Simulation summary

1. gas-phase dissociative electron attachment e⁻ + SiH2F(NsBu2) → SiH2F + NsBu2⁻: ωB97M-V//ωB97X-D3(BJ) (remark: not checked against measurements) E_th (thermochemical, 0 K) 3.40 eV
2. α-cristobalite SiO2(101) with 2.4 OSiMe3 and 2.4 OH per nm², etch step (*O)Si(CH3)3 + H2O(g) → *OH + Si(CH3)3(OH)(g) (H2O breaking the last Si-O back bond), 1.63 nm² cell: transition-state theory on ωB97M-V//r²SCAN+rVV10 (remark: r2SCAN+rVV10 missed its lab check on barriers; a higher saddle may lie on the way) log10 of the pseudo-first-order rate constant in s⁻¹ per free site, from the gas at 1 Torr and 250 °C -9.4, log10 of the pseudo-first-order rate constant in s⁻¹ per free site, from the gas at 1 Torr and 600 °C -5.0, log10 of the first-order rate constant in s⁻¹ for reaction of the adsorbed reactant at 25 °C -18.0, log10 of the first-order rate constant in s⁻¹ for reaction of the adsorbed reactant at 250 °C -5.1, log10 of the first-order rate constant in s⁻¹ for reaction of the adsorbed reactant at 600 °C 1.7